DFT results

Compound, Space group, System, Method, Remark, Result
BaSrAu2AsP, C2221, -, optPBE-vdW, -, density of electronic states g(E) within roughly 0.4 eV on either side of the Fermi level 0.260 states/eV per atom
Nb2CSi, P63/mmc, "Hf substituting for Nb, 1 in 16", GGA-PBEsol, -, density of electronic states g(E) within roughly 0.4 eV on either side of the Fermi level 0.389 states/eV per atom
Ba4Au5Ge3, Cm, "neutral Ge vacancy (next to 3 Au and 1 Ge), 36-atom cell", GGA-PBEsol, -, density of electronic states g(E) within roughly 0.4 eV on either side of the Fermi level 0.412 states/eV per atom
ordered K0.5Na0.5RuO3, #15, "Cs-for-K substitution, 1/4 substitution", GGA-PBEsol, not the ground state, maximum local spin moment 0.456 μ_B
KTe, P63/mmc, -, N12, -, calculated band gap E_g 0.67 eV
AgPtCu10, #139, -, optPBE-vdW, -, formation energy from the elements 0.00 eV/atom
(100)-oriented Y4ScSb5 surface, #87, 19.1-Å-thick slab, BEEF-vdW, doubtful: it includes the strain energy of another functional's geometry, surface energy 0.79 J/m^2
Rb2Li4Ac2Bi3Sb, Cm, -, GGA-PBEsol, doubtful, static ε_r 20.5
ordered PtS0.75Se1.25, #6, -, r²SCAN, -, calculated band gap E_g 0.20 eV
Ta2NbW5, Pmm2, -, r²SCAN, -, cell length a 5.130 angstrom; cell length b 5.143 angstrom; lattice constant c 5.116 angstrom
Sr2GeAsSb, #2, -, PET-OMat-S (machine-learned potential), -, formation energy from the elements -0.74 eV/atom
VP2O7, C2/c, -, HSE, -, calculated ε(lowest unoccupied) − ε(highest occupied) 4.109 eV; maximum local spin moment 0.797 μ_B
Ga3Al3P5As, #3, "Sn-for-Al substitution (next to 1 As and 3 P), 1/6 substitution", GGA-PBEsol, -, ΔE_sub 1.89 eV
HfTi3V2Ta4C10, Pm, -, MACE-MPA-0 (machine-learned potential), -, "speed of sound (shear waves, polycrystal) 4.543 km s⁻¹; Debye temperature from elastic wave velocities 681.9 K"
BaMo6Te6, #174, "neutral antisite Te on the Mo sublattice (site 1 of 2), 26-atom simulation cell, with respect to the elemental phases", HSE, doubtful: it includes the strain energy of another functional's geometry, formation energy 2.69 eV
(001)-oriented Sc5Bi4Se surface, #139, 14.6-Å-thick slab, optPBE-vdW, doubtful: it includes the strain energy of another functional's geometry, surface energy 0.60 J/m^2
(100)-oriented AgCuF3 surface, #62, 11.1-Å-thick slab, HSE, doubtful, EA 4.73 eV
CaPbBi2As2O12, C2, -, MACE-MPA-0 (machine-learned potential), -, mean atomic volume 14.2 Å^3/atom
CaRh2GaSi, #129, -, r²SCAN, -, mean atomic volume 17.1 Å^3/atom
(010)-oriented wurtzite-derived CdGeN2 surface, -, 13.7-Å-thick slab, HSE, -, calculated smallest direct gap 2.245 eV
YSiGeTaO8, #119, -, GGA-PBEsol, -, directionally averaged hole effective mass (harmonic mean) 2.505 mₑ; G_H 87.21 GPa; E_VRH 229.0 GPa; c11 370.7 GPa; c12 63.94 GPa; c13 129.7 GPa
CsRbK2OI2, #107, "neutral O self-interstitial, supercell size: 35 atoms", DD-PBE0, -, calculated largest energy gap near the Fermi level 4.080 eV; calculated ε(lowest unoccupied) − ε(highest occupied) 4.080 eV
Ti2CSi MAX phase, -, -, HSE, -, density of electronic states g(E) within roughly 0.4 eV on either side of the Fermi level 0.301 states/eV per atom
La3AuZn2, -, "slab cut parallel to the (110) plane, approx. thickness 8 Å, Ag instead of the outermost Au", GGA-PBEsol, -, E_vac − E_F 3.17 eV
Pt2Pd2Ni5, C2/m, "(100) surface, 10.4 Å film", HSE, doubtful: it includes the strain energy of another functional's geometry, surface energy 1.76 J/m^2
BaSe2S, #113, -, GGA-PBEsol, -, bulk modulus B 36 GPa
(110)-oriented V2MoMn surface, #225, 8.3-Å-thick slab, GGA-PBEsol, -, average nearest-neighbor distance 2.446 angstrom; slab thickness d between the centres of the outermost atoms 6.317 angstrom; minimum atomic pair distance r_min 2.389 angstrom
ScPt2Si, #63, -, GGA-PBEsol, -, mean atomic volume 15.6 Å^3/atom
CrHfCN, #8, "Fe-for-Cr substitution, 1/8 substitution", r²SCAN, doubtful, total spin magnetic moment of the cell 2 μ_B; maximum local spin moment 2.396 μ_B
Mn5Fe, #1, -, r²SCAN, -, density of electronic states g(E) within roughly 0.4 eV on either side of the Fermi level 1.255 states/eV per atom
IrBi2, #12, -, GGA-PBEsol, -, cell length a 12.92 angstrom; cell length b 4.103 angstrom; lattice constant c 5.865 angstrom; crystallographic density D_x 13.41 g/cm3; average nearest-neighbor distance 2.771 angstrom; conventional unit cell angle β 103.6 °
RhIn2, Fm-3m, "(111) surface, 10.9 Å film", GGA-PBEsol, -, E_vac − E_F 4.14 eV